First-principles data

SCAN run on HfTh2O3I6 (Cm, #8) (remark: doubtful: it includes the strain energy of another functional's geometry) finished: enthalpy of mixing ΔH_mix from the R3m end members ThOI2 and HfOI2 = 12.38 meV per atom